Computed values

r2SCAN+rVV10 gives AgGaTe2 (space group R3m, #160) a vibrational contribution to the free energy at 50 K of 18 meV atom⁻¹, a vibrational contribution to the free energy at 100 K of 9 meV atom⁻¹, a vibrational contribution to the free energy at 200 K of -22 meV atom⁻¹, a vibrational contribution to the free energy at 298 K of -65 meV atom⁻¹, a vibrational contribution to the free energy at 600 K of -241 meV atom⁻¹ and a vibrational contribution to the free energy at 1000 K of -534 meV atom⁻¹.
r2SCAN meta-GGA predicts that Na2GeO3 (space group Cmc21, #36) has a vibrational contribution to the free energy at 50 K of 63 meV atom⁻¹, a vibrational contribution to the free energy at 100 K of 61 meV atom⁻¹, a vibrational contribution to the free energy at 200 K of 51 meV atom⁻¹, a vibrational contribution to the free energy at 298 K of 33 meV atom⁻¹, a vibrational contribution to the free energy at 600 K of -60 meV atom⁻¹ and a vibrational contribution to the free energy at 1000 K of -238 meV atom⁻¹.
r2SCAN meta-GGA gives CaRuO4 (space group I41/amd) a vibrational contribution to the free energy at 50 K of 61 meV atom⁻¹, a vibrational contribution to the free energy at 100 K of 59 meV atom⁻¹, a vibrational contribution to the free energy at 200 K of 46 meV atom⁻¹, a vibrational contribution to the free energy at 298 K of 25 meV atom⁻¹, a vibrational contribution to the free energy at 600 K of -77 meV atom⁻¹ and a vibrational contribution to the free energy at 1000 K of -268 meV atom⁻¹.
r2SCAN meta-GGA predicts that Ca2Rh (space group Fm-3m) has a vibrational contribution to the free energy at 50 K of 22 meV atom⁻¹, a vibrational contribution to the free energy at 100 K of 16 meV atom⁻¹, a vibrational contribution to the free energy at 200 K of -9 meV atom⁻¹, a vibrational contribution to the free energy at 298 K of -47 meV atom⁻¹, a vibrational contribution to the free energy at 600 K of -204 meV atom⁻¹ and a vibrational contribution to the free energy at 1000 K of -473 meV atom⁻¹.
r2SCAN meta-GGA gives Na2SrMg(PO4)2 (space group C2/c, #15) a vibrational contribution to the free energy at 50 K of 80 meV atom⁻¹, a vibrational contribution to the free energy at 100 K of 79 meV atom⁻¹, a vibrational contribution to the free energy at 200 K of 69 meV atom⁻¹, a vibrational contribution to the free energy at 298 K of 53 meV atom⁻¹, a vibrational contribution to the free energy at 600 K of -31 meV atom⁻¹ and a vibrational contribution to the free energy at 1000 K of -195 meV atom⁻¹.
r2SCAN+rVV10 predicts that SrYScTe4 (space group P2/m, #10) has a vibrational contribution to the free energy at 50 K of 20 meV atom⁻¹, a vibrational contribution to the free energy at 100 K of 14 meV atom⁻¹, a vibrational contribution to the free energy at 200 K of -13 meV atom⁻¹, a vibrational contribution to the free energy at 298 K of -52 meV atom⁻¹, a vibrational contribution to the free energy at 600 K of -214 meV atom⁻¹ and a vibrational contribution to the free energy at 1000 K of -490 meV atom⁻¹.
r2SCAN meta-GGA predicts that Sr2NiN2 (space group I4/mmm, #139) has a vibrational contribution to the free energy at 50 K of 48 meV atom⁻¹, a vibrational contribution to the free energy at 100 K of 45 meV atom⁻¹, a vibrational contribution to the free energy at 200 K of 31 meV atom⁻¹, a vibrational contribution to the free energy at 298 K of 7 meV atom⁻¹, a vibrational contribution to the free energy at 600 K of -106 meV atom⁻¹ and a vibrational contribution to the free energy at 1000 K of -313 meV atom⁻¹.
r2SCAN meta-GGA gives ordered RuSb0.5As1.5 (space group Pm, #6) a vibrational contribution to the free energy at 50 K of 36 meV atom⁻¹, a vibrational contribution to the free energy at 100 K of 34 meV atom⁻¹, a vibrational contribution to the free energy at 200 K of 19 meV atom⁻¹, a vibrational contribution to the free energy at 298 K of -6 meV atom⁻¹, a vibrational contribution to the free energy at 600 K of -126 meV atom⁻¹ and a vibrational contribution to the free energy at 1000 K of -344 meV atom⁻¹.
r2SCAN meta-GGA gives ZnMnSe2 (space group P3m1, #156) a vibrational contribution to the free energy at 50 K of 27 meV atom⁻¹, a vibrational contribution to the free energy at 100 K of 22 meV atom⁻¹, a vibrational contribution to the free energy at 200 K of 0.0 meV atom⁻¹, a vibrational contribution to the free energy at 298 K of -33 meV atom⁻¹, a vibrational contribution to the free energy at 600 K of -178 meV atom⁻¹ and a vibrational contribution to the free energy at 1000 K of -430 meV atom⁻¹.
r2SCAN meta-GGA gives Sc3TlB (space group Pm-3m, #221) a vibrational contribution to the free energy at 50 K of 39 meV atom⁻¹, a vibrational contribution to the free energy at 100 K of 35 meV atom⁻¹, a vibrational contribution to the free energy at 200 K of 16 meV atom⁻¹, a vibrational contribution to the free energy at 298 K of -13 meV atom⁻¹, a vibrational contribution to the free energy at 600 K of -141 meV atom⁻¹ and a vibrational contribution to the free energy at 1000 K of -370 meV atom⁻¹.
r2SCAN meta-GGA predicts that ordered In0.5Ga1.5O3 (space group P-1, #2) has a vibrational contribution to the free energy at 50 K of 70 meV atom⁻¹, a vibrational contribution to the free energy at 100 K of 69 meV atom⁻¹, a vibrational contribution to the free energy at 200 K of 60 meV atom⁻¹, a vibrational contribution to the free energy at 298 K of 45 meV atom⁻¹, a vibrational contribution to the free energy at 600 K of -37 meV atom⁻¹ and a vibrational contribution to the free energy at 1000 K of -201 meV atom⁻¹.
r2SCAN meta-GGA predicts that BaZnGe (space group P63/mmc, #194) has a vibrational contribution to the free energy at 50 K of 20 meV atom⁻¹, a vibrational contribution to the free energy at 100 K of 13 meV atom⁻¹, a vibrational contribution to the free energy at 200 K of -14 meV atom⁻¹, a vibrational contribution to the free energy at 298 K of -53 meV atom⁻¹, a vibrational contribution to the free energy at 600 K of -217 meV atom⁻¹ and a vibrational contribution to the free energy at 1000 K of -494 meV atom⁻¹.
r2SCAN+rVV10 predicts that Rb2AgTaS4 (space group Fddd, #70) has a vibrational contribution to the free energy at 50 K of 29 meV atom⁻¹, a vibrational contribution to the free energy at 100 K of 22 meV atom⁻¹, a vibrational contribution to the free energy at 200 K of -4 meV atom⁻¹, a vibrational contribution to the free energy at 298 K of -41 meV atom⁻¹, a vibrational contribution to the free energy at 600 K of -195 meV atom⁻¹ and a vibrational contribution to the free energy at 1000 K of -459 meV atom⁻¹.
r2SCAN meta-GGA predicts that Bi2CuIrO8 (space group Cmmm, #65) has a vibrational contribution to the free energy at 50 K of 58 meV atom⁻¹, a vibrational contribution to the free energy at 100 K of 56 meV atom⁻¹, a vibrational contribution to the free energy at 200 K of 44 meV atom⁻¹, a vibrational contribution to the free energy at 298 K of 25 meV atom⁻¹, a vibrational contribution to the free energy at 600 K of -73 meV atom⁻¹ and a vibrational contribution to the free energy at 1000 K of -259 meV atom⁻¹.
r2SCAN+U predicts that MgNi2IrO6 (space group R3) has a vibrational contribution to the free energy at 50 K of 70 meV atom⁻¹, a vibrational contribution to the free energy at 100 K of 69 meV atom⁻¹, a vibrational contribution to the free energy at 200 K of 62 meV atom⁻¹, a vibrational contribution to the free energy at 298 K of 48 meV atom⁻¹, a vibrational contribution to the free energy at 600 K of -30 meV atom⁻¹ and a vibrational contribution to the free energy at 1000 K of -189 meV atom⁻¹.
r2SCAN meta-GGA predicts that kesterite Ag2ZnGeS4 (space group I-4) has a vibrational contribution to the free energy at 50 K of 34 meV atom⁻¹, a vibrational contribution to the free energy at 100 K of 29 meV atom⁻¹, a vibrational contribution to the free energy at 200 K of 8 meV atom⁻¹, a vibrational contribution to the free energy at 298 K of -24 meV atom⁻¹, a vibrational contribution to the free energy at 600 K of -162 meV atom⁻¹ and a vibrational contribution to the free energy at 1000 K of -404 meV atom⁻¹.
r2SCAN meta-GGA gives CaFe2O4-type SrIn2O4 a vibrational contribution to the free energy at 50 K of 55 meV atom⁻¹, a vibrational contribution to the free energy at 100 K of 53 meV atom⁻¹, a vibrational contribution to the free energy at 200 K of 43 meV atom⁻¹, a vibrational contribution to the free energy at 298 K of 24 meV atom⁻¹, a vibrational contribution to the free energy at 600 K of -72 meV atom⁻¹ and a vibrational contribution to the free energy at 1000 K of -257 meV atom⁻¹.
r2SCAN+rVV10 gives BaTaNbS6 (space group P3) a vibrational contribution to the free energy at 50 K of 36 meV atom⁻¹, a vibrational contribution to the free energy at 100 K of 31 meV atom⁻¹, a vibrational contribution to the free energy at 200 K of 11 meV atom⁻¹, a vibrational contribution to the free energy at 298 K of -19 meV atom⁻¹, a vibrational contribution to the free energy at 600 K of -152 meV atom⁻¹ and a vibrational contribution to the free energy at 1000 K of -387 meV atom⁻¹.
r2SCAN meta-GGA gives L1₂-ordered Pt3Ag a vibrational contribution to the free energy at 50 K of 22 meV atom⁻¹, a vibrational contribution to the free energy at 100 K of 16 meV atom⁻¹, a vibrational contribution to the free energy at 200 K of -9 meV atom⁻¹, a vibrational contribution to the free energy at 298 K of -46 meV atom⁻¹, a vibrational contribution to the free energy at 600 K of -204 meV atom⁻¹ and a vibrational contribution to the free energy at 1000 K of -472 meV atom⁻¹.
r2SCAN meta-GGA gives Cs3MgH5 (space group I4/mcm, #140) a vibrational contribution to the free energy at 50 K of 78 meV atom⁻¹, a vibrational contribution to the free energy at 100 K of 72 meV atom⁻¹, a vibrational contribution to the free energy at 200 K of 53 meV atom⁻¹, a vibrational contribution to the free energy at 298 K of 27 meV atom⁻¹, a vibrational contribution to the free energy at 600 K of -87 meV atom⁻¹ and a vibrational contribution to the free energy at 1000 K of -289 meV atom⁻¹.
r2SCAN meta-GGA gives Ca4Nb2O9 (space group P21/c, #14) a vibrational contribution to the free energy at 50 K of 62 meV atom⁻¹, a vibrational contribution to the free energy at 100 K of 61 meV atom⁻¹, a vibrational contribution to the free energy at 200 K of 52 meV atom⁻¹, a vibrational contribution to the free energy at 298 K of 35 meV atom⁻¹, a vibrational contribution to the free energy at 600 K of -53 meV atom⁻¹ and a vibrational contribution to the free energy at 1000 K of -227 meV atom⁻¹.
r2SCAN+U gives BiMnIrO6 (space group P42nm) a vibrational contribution to the free energy at 50 K of 61 meV atom⁻¹, a vibrational contribution to the free energy at 100 K of 59 meV atom⁻¹, a vibrational contribution to the free energy at 200 K of 49 meV atom⁻¹, a vibrational contribution to the free energy at 298 K of 31 meV atom⁻¹, a vibrational contribution to the free energy at 600 K of -61 meV atom⁻¹ and a vibrational contribution to the free energy at 1000 K of -239 meV atom⁻¹.
r2SCAN+U+rVV10 predicts that CsW3Cl9 (space group P-3, #147) has a vibrational contribution to the free energy at 50 K of 32 meV atom⁻¹, a vibrational contribution to the free energy at 100 K of 28 meV atom⁻¹, a vibrational contribution to the free energy at 200 K of 7 meV atom⁻¹, a vibrational contribution to the free energy at 298 K of -24 meV atom⁻¹, a vibrational contribution to the free energy at 600 K of -162 meV atom⁻¹ and a vibrational contribution to the free energy at 1000 K of -403 meV atom⁻¹.
r2SCAN+U+rVV10 gives Rb3CrCl6 (space group R-3c, #167) a vibrational contribution to the free energy at 50 K of 26 meV atom⁻¹, a vibrational contribution to the free energy at 100 K of 20 meV atom⁻¹, a vibrational contribution to the free energy at 200 K of -4 meV atom⁻¹, a vibrational contribution to the free energy at 298 K of -39 meV atom⁻¹, a vibrational contribution to the free energy at 600 K of -191 meV atom⁻¹ and a vibrational contribution to the free energy at 1000 K of -451 meV atom⁻¹.